First-principles data

## pristine TiN(100), O atom (bonded to C and Si) of intact adsorbed Si(OEt)4, coverage 0.86 per nm²
r²SCAN ΔSCF on r²SCAN+rVV10 geometries results
remark: not checked against measurements
initial-state part of the O 1s shift (relative to O bonded to C and Si in gaseous Si(OEt)4, after adding the adsorbate-free surface's work function): -0.10 eV

## hydroxylated (101) face of α-cristobalite SiO2 with 4.9 OH nm⁻² present as single silanols, gain peak (mostly the O-H stretch of hydrogen-bonded OH bonded to Si) in the infrared difference spectrum (after less before, reacting groups only, field normal to the surface, 20 cm-1 line width) of the step O-HfCl3* + iPrOH → O-HfCl2(OiPr)* + HCl (earlier: HfCl4 binds at O-H and loses Cl as HCl), 1.6 nm² cell
r²SCAN+rVV10 results
remark: such values missed their lab check in r2SCAN+rVV10; the product may have lower forms
vibrational frequency in the harmonic approximation: 3565 cm^-1

## the aqueous oxidation of the Si-H bond of SiH(OH)2-H by HO2⁻, 3 further explicit waters, etchant at 1 mol/L, multistep oxidation
PBE0-D3(BJ)/SMD//B3LYP-D4 results
remark: this method missed its lab check; the change with temperature is unreliable
log10 of the Eyring rate constant per bond (s⁻¹) at 80 °C and 1 M etchant: 4.6

## reaction Co(EtCp)2* + H* → Co(EtCp)* + EtCpH* on Co/Si-terminated CoSi2(110), EtCpH: 1-ethylcyclopentadiene
harmonic transition-state theory on optB88-vdW//rev-vdW-DF2 results
remark: the same calculation in rev-vdW-DF2 missed its lab check on barriers; DFT didn't follow the whole path
log₁₀(k1/s⁻¹), forward step, per site with θ = 1 for each adsorbed reactant, T = 200 °C: -4.1
log₁₀(k1/s⁻¹), forward step, per site with θ = 1 for each adsorbed reactant, T = 300 °C: -1.1
log₁₀(k1/s⁻¹), forward step, per site with θ = 1 for each adsorbed reactant, T = 400 °C: 0.9
log10 of the backward rate constant in site⁻¹ s⁻¹ at 300 °C and unit coverages: -14.2

## alpha-Al2O3 [R-3c], C on Al's site next to Cl on O's site, charge +1, spin 1/2, about C1 symmetry, nucleus: O with 1 C at 1.40 Å and 3 Al at 1.95 to 2.18 Å, 1.4 Å from the atom with the most spin
PBEsol on HSE06 geometries results
isotropic hyperfine parameter a for ¹⁷O: -20.3 MHz
¹⁷O dipolar hyperfine coupling T (A∥ = a_iso + 2T): -9.63 MHz
eQV_zz/h at the ¹⁷O nucleus: -8.68 MHz
integrated spin magnetization in the atom's Voronoi volume: 0.053 electrons

## substitutional Be on the Zr site in amorphous ZrB2, mean over sites
PBEsol on r²SCAN geometries results
remark: not checked against measurements; a learned potential made the glass; some hops differ from the host atom's; sites were chosen for an easy hop of the host's atom
solute–vacancy binding energy for an adjacent Zr vacancy (positive = attraction): 0.18 eV
vacancy-mechanism activation energy referenced to Zr self-diffusion, ΔEm − Eb with Eb positive for attraction: -1.36 eV

## Mo3Si [Pm-3n], dissolved Sb, rich limits set by the pure elements or spontaneous vacancies, ignoring other compounds
PBEsol on r²SCAN geometries results
remark: the same calculation in r2SCAN missed its lab check; this route is in doubt
equilibrium Ea for Mo-vacancy-assisted diffusion from the ground-state site, Mo-rich: 6.71 eV
equilibrium activation energy for diffusion by the Mo vacancy mechanism, relative to its most stable site (Si-rich limit): 4.24 eV

## a single Au adatom at a B step (with a triangular microfacet) of Mg(0001)
transition-state theory on r²SCAN+rVV10 results
remark: this method missed its lab check on barriers; the adatom is metastable, as it's lower once it enters or rearranges the surface; the prefactor is assumed, and may be tenfold off; only a scale, as the barrier is under 3 kT
interlayer mass-transport rate per path, exchange mechanism, downward, at 25 °C: 7e+11 s⁻¹
interlayer mass-transport rate per path, exchange mechanism, downward, at 100 °C: 8.2e+11 s⁻¹
interlayer mass-transport rate per path, exchange mechanism, downward, at 250 °C: 9.7e+11 s⁻¹
interlayer mass-transport rate per path, exchange mechanism, downward, at 400 °C: 1.1e+12 s⁻¹

## orthorhombic GeAsSe [Pnna], Te atom occupying a Se lattice site, in the growth that favours it most, with chemical potentials relative to the elements of 0 eV for Te and -0.45 eV for Se
r²SCAN+rVV10 with HSE06 band edges results
remark: not checked against measurements
energy of formation for net charge +2 with the electron chemical potential at the VBM: 0.56 eV
energy of formation for net charge 0 with the electron chemical potential at the VBM: 0.09 eV
defect formation energy with EF halfway between the VBM and CBM: 0.09 eV

## Si–N bond cleavage in water of the SiON model cluster Si(OSiH3)3–NHSiH3 by F⁻ accompanied by NH4⁺, 3 further explicit waters, etchant at 1 mol/L, its parts already together, associative path
ωB97M-V/SMD//B3LYP-D4 results
remark: this method missed its lab check
relative electronic energy of the product complex (separated reactants set to zero): -84.8 kJ mol⁻¹

## (Sr, Ta) co-doped monoclinic Hf0.5Zr0.5O2 (P21/c) with 6.25% Sr and 12.5% Ta on the cation sites, stress-free, one quasi-random Hf13Zr13Ta4Sr2O64 cell
DFT-PBEsol results
direction-averaged clamped-strain static permittivity: 20.8
ε_min^S (static, smallest principal value): 16.6
ε2^S (static, ε1^S ≤ ε2^S ≤ ε3^S, principal values): 21.9
maximum principal value of the clamped static dielectric tensor (constant strain): 23.7

## rutile titanium dioxide [P42/mnm], Ru atom occupying a Ti lattice site, charge 0, spin 1, about D2h symmetry, nucleus: O with 2 Ti at 1.91 to 1.97 Å and 1 Ru at 2.00 Å, 2.0 Å from the atom with the most spin, mean of 4 alike
DFT-HSE06 results
l = 1 component of the spin population in the atom's PAW sphere: 0.031 electrons

## regular Si-Si bond with added 2 F near the interface of SiO2 on Si0.75Ge0.25(001) strained to Si, 1.6 Å into the Si0.75Ge0.25 from interface 1
DFT-HSE06 results
remark: one site in one model; its depth differs with its charge
total spin magnetisation in charge state 0: 0.00 μB

## magnesium oxide (MgO), Hf atom occupying a Mg lattice site, charge +2
r²SCAN + T-matrix results
remark: not checked against measurements; the defect's scattering is probably a little low; a charged defect's resonance can depend on the cell's size
lowest-lying phonon scattering resonance frequency, phase-shift derived, sharp or broad: 4.0 THz

## gaseous SbMe2(NHtBu), name: (tert-butylamido)dimethylantimony
CCSD(T)//ωB97X-D3(BJ) results
remark: not checked against measurements; the ion is at best metastable
adiabatic electron affinity (EA_a): -0.63 eV
vertical detachment energy of the anion: 0.75 eV

## gas-phase ion-pair formation e⁻ + Ti(NMe2)2(OH) → Ti(NMe2)(OH)⁻ + NMe2⁺ (rearranged) + e⁻
PBE0-D3(BJ)//ωB97X-D3(BJ) results
remark: not checked against measurements
thermochemical threshold at 0 K: 9.05 eV